Computed values

A ruthenium substitutional on zinc (RuZn) in zinc-blende ZnTe was studied in DD-RSH-CAM, where its distance between Ru and its nearest neighbor Te in the -1 charge state equals 2.66 Å and its Δr(Ru) from the lattice site, q = -1 equals 0.03 Å.